{"formula": "interfacial W in the Ir(111)/Ta-TaN(0001) coincidence interface (Ta-terminated TaN, WC structure type)", "case": "preferred site, area per solute 1.02 nm², surface cell ratio 16:13, relative rotation 13.9°, residual TaN strain 2.7% / 2.7%", "xc": "r2SCAN meta-GGA", "remark": "an idealized interface, with no sites tried inside the TaN", "shortest W-Ir distance from the solute [Å]": 2.68, "Bader charge of the W solute [e]": 1.35, "Voronoi volume of the W solute [Å³]": 14.1}